Computed values

| formula | space group | lab value | functional | remark | formation energy [eV atom⁻¹] |
|---|---|---|---|---|---|
| In$_{4}$N$_{2}$PAs | R3m | - | HSE06 hybrid DFT | - | 0.11 |
| Cu3SbTe2S2 | Cmm2 | - | optPBE-vdW | - | -0.15 |
| HgYOSe | C2 | - | r2SCAN meta-GGA | doubtful | -2.17 |
| LaNiCuGa | R3m | - | r2SCAN+rVV10 | - | -0.42 |
| MnRu$_{2}$Al | R-3m | - | HSE06 hybrid DFT | - | -0.46 |
| MgCd$_{3}$STe$_{3}$ | Amm2 | - | HSE06 hybrid DFT | - | -0.71 |
| Ti$_{2}$NbW$_{3}$N$_{6}$ | R3 | - | MS-PBEl | doubtful: it includes the strain energy of another functional's geometry | -0.68 |
| W$_{3}$Ir | Pm-3n | - | HSE06 hybrid DFT | doubtful: it includes the strain energy of another functional's geometry | 0.02 |
| ZnHg3Se4 | Amm2 | - | PET-MAD-S 1.6 (machine-learned potential) | - | -0.35 |
| Ca2HgZn3O6 | P3m1 | - | MS2 | doubtful: it includes the strain energy of another functional's geometry | -1.65 |
| Cd$_{4}$AsPAt$_{2}$ | I-4 | - | DFT (PBEsol) | - | -0.26 |
| CsRb$_{3}$Co$_{2}$O$_{4}$ | Amm2 | - | HSE06 hybrid DFT | - | -1.30 |
| ScCuZn$_{2}$ | Fm-3m | - | vdW-DF3-opt1 | doubtful: it includes the strain energy of another functional's geometry | -0.30 |
| Pb2Sn2TeS2Se | Cm | - | DFT (PBEsol) | - | -0.44 |
| RaPdBr6 | R-3m | - | SOGGA | - | -1.10 |
| In$_{5}$N$_{2}$PSbAs | Cm | - | SevenNet-l3i5 (machine-learned potential) | - | 0.06 |
| Hf$_{5}$Hg | P4/mmm | - | HSE06 hybrid DFT | - | -0.04 |
| Hg$_{3}$Zn$_{4}$Te$_{7}$ | I-4m2 | - | r2SCAN meta-GGA | - | -0.39 |
| TiSi | P4/mmm | TiSi (Pnma): formation enthalpy = -164.6 kJ/mol (298 K) | PET-OMAD-S (machine-learned potential) | - | -0.05 |
| ordered Hf$_{5}$Zn$_{0.5}$Cd$_{0.5}$ | I4/mmm | - | DFT (PBEsol) | - | -0.02 |
| Ti$_{3}$S$_{2}$Se$_{4}$ | P3m1 | - | TPSS | doubtful: it includes the strain energy of another functional's geometry | -1.22 |
| ordered InTe$_{0.5}$S$_{0.5}$ | Pmn2$_{1}$ | - | r2SCAN meta-GGA | doubtful: it includes the strain energy of another functional's geometry | -0.50 |
| Pb2BeS3 | Immm | - | r2SCAN meta-GGA | - | -0.51 |
| HfW$_{2}$ZrSi$_{4}$ | Pm | - | DFT-LDA | doubtful: it includes the strain energy of another functional's geometry | -0.50 |